Q: What does r2SCAN+rVV10 give for a surface Hf atom (bonded to 4 F and 4 O; 2.2 Å below the adsorbate-free surface's top heavy atom) beside intact adsorbed BuSH on monoclinic HfO$_{2}$($\bar{1}$11) fluorinated to 18.3 F atoms/nm² (surface concentration Γ = 0.76 nm⁻²) (remark: the surface is metastable, as it has a lower form; a bond of the surface opens)?
A: The shortest Hf-F bond distance is 1.90 Å, the d$_{max}$(Hf–F) is 2.23 Å, the shortest Hf-O bond distance is 2.10 Å and the d$_{max}$(Hf–O) is 2.39 Å.